{"compound": "MgMnPt2", "space_group": "Pmmm", "method": "r²SCAN", "magnetic moment [μB per atom]": 0.0}
{"compound": "HfTiMn4", "space_group": "F-43m", "method": "WC", "magnetic moment [μB per atom]": 0.3}
{"compound": "AgCo2Ni3", "space_group": "P4/mmm", "system": "under biaxial strain of +1.5% in the (001) plane", "method": "GGA-PBEsol", "magnetic moment [μB per atom]": 0.9}
{"compound": "ordered ReS0.75Se1.25", "space_group": "P3m1", "system": "at the lattice parameters of W4S3Se5", "method": "rev-vdW-DF2", "magnetic moment [μB per atom]": 0.0}